DFT results

Within PET-OMAD-S+D3(BJ) (machine-learned potential), ordered Sn₀.₅Ge₀.₅O₂ (space group I4̄m2, tetragonal) (ε_biax = -1.5% in the (100) plane) is found to have a volume of 11.7 Å³ per atom.